Simulation summary

Q: What does DFT-HSE06 give for Sr₉Ru₁₆O₄₈(O₂)₂ (P-1)?
A: The theoretical band gap Eg is 1.86 eV.